With r²SCAN, we obtain for the HfMnN2 (001) surface (space group Pna21, no. 33) (remark: may be polar) a surface energy of 1.80 J/m².
With HSE, we obtain for Al4Ga2O9 (space group C2/m, no. 12) a calculated least direct gap of 5.65 eV, a calculated band gap with spin-orbit coupling of 5.55 eV, a density of 4.48 g/cm³ and an energy above competing phases of 9 meV/atom.
Calculations on KCu3Ni3GaP8O28 (space group P2, no. 3) with r2SCAN+U yield a formation energy of -2.10 eV per atom.
Calculations on the Pt3CaP (201) surface (space group P4/nmm, no. 129) with learned potential, on a structure that it relaxed and DFT didn't yield an adsorption energy of O by a learned potential, on a structure that it relaxed and DFT didn't of 0.39 eV.
With HSE, we obtain for alabandite (manganous sulfide) a formation energy of -1.17 eV per atom. As measured, it has a formation enthalpy of -49 kcal/mol (alabandite, 298 K).
With r2SCAN+rVV10, we obtain for V2TaCs4PN8 (space group I-42d, no. 122) a volume of 17.6 Å³ per atom.
Calculations on ScMg2CuSe4 (space group Cm, no. 8) with r²SCAN yield a formation energy of -1.31 eV per atom.
With r2SCAN+rVV10, we obtain for Rb2MoS4 (space group Pnma) a shear modulus of 11 GPa and a Young's modulus of 27 GPa.